Simulation summary

- F on O's site in amorphous InGaZnO4, at an O site originally bonded to Zn at 1.97 Å, In at 2.06 Å, In at 2.20 Å, In at 2.21 Å, Fermi level at the conduction band minimum, against ½F2 and ½O2: DD-PBE0 (remark: a learned potential made the glass; not checked against measurements; one site in one model) defect formation energy, q = +1 0.03 eV
- 2×1-reconstructed clean Si(001), reaction SnH4(g) → SnH3* + H* (dissociative adsorption) at the two atoms of one dimer (bare Ge and bare Ge), lateral cell area of 2.36 nm²: RPBE//r²SCAN+rVV10 (remark: not checked against measurements) ΔE_ads before reaction (negative if bound) -0.11 eV, reaction energy ΔE, separated reactants → product -1.24 eV